Simulation summary

Within a mean-field microkinetic model on optB88-vdW//rev-vdW-DF2 (worse than guessing on published processes), TaSi2 thermal ALD with alternating TaI5 and Si3H8 pulses, TaI5 first, on Si-terminated TaSi2(10-12) (doses: 10 Pa for 2 s then 100 Pa for 10 s, with 5 s purges) (remark: this model missed its lab check; growth from the precursor alone may be false; saturation is unsure, as dense layers rebuild the surface; no growth of TaSi2; that may be false, as this functional puts deposition too far uphill) is found to have a net Si growth per cycle (100 °C) of 0.00 atoms/nm² and a net Ta growth per cycle (100 °C) of 0.00 atoms/nm².

WSi2 thermal ALD with alternating WF6 and Si2H6 pulses, WF6 first, on Si-terminated tetragonal WSi2(112) (doses: 10 Pa for 2 s then 100 Pa for 10 s, with 5 s purges) was studied in a mean-field microkinetic model on RPBE//rev-vdW-DF2 (worse than guessing on published processes) (remark: this model missed its lab check; some by-products' volatility is assumed; saturation is unsure, as dense layers rebuild the surface; self-limited growth, off the film's composition; not yet steady), where its net Si growth per cycle (400 °C) equals 0.10 atoms/nm² and its net W growth per cycle (400 °C) equals 0.29 atoms/nm².

thermal ALD of TiSi2 on Si-terminated C54-TiSi2(111) from TiI4, then SiH2Cl2 (doses: 10 Pa for 2 s then 100 Pa for 10 s, with 5 s purges) was studied in a mean-field microkinetic model on rev-vdW-DF2 (worse than guessing on published processes) (remark: this model missed its lab check; some by-products' volatility is assumed; whether it grows is reversed if a metal atom can join or leave the film with one halogen; saturation is unsure, as dense layers rebuild the surface; self-limited growth), where its net Si growth per cycle (400 °C) equals 0.32 atoms/nm² and its net Ti growth per cycle (400 °C) equals 0.16 atoms/nm².

Within a mean-field microkinetic model on RPBE//rev-vdW-DF2 (worse than guessing on published processes), the TiCl4/SiH4 thermal ALD process for TiSi on Si-terminated TiSi(210) (b < c < a setting) (doses: 10 Pa for 2 s then 100 Pa for 10 s, with 5 s purges) (remark: this model missed its lab check; some by-products' volatility is assumed; no growth of TiSi; that may be false, as this functional puts deposition too far uphill; the amount may depend on the film's assumed reach) is found to have a net Si growth per cycle (400 °C) of 0.00 atoms/nm² and a net Ti growth per cycle (400 °C) of 0.00 atoms/nm².